Within r2SCAN+rVV10, SiMe2(NMe2)2 adsorbed on Si0.5Ge0.5(100)-(2×1), with one H on each dimer atom (molecular adsorbate, areal density 0.82 nm⁻²) (remark: one random arrangement of the alloy) is found to have a minimum nonbonded N(ads)···H(surf) distance of 2.49 Å and a maximum change in C–H bond length upon adsorption of -0.012 Å.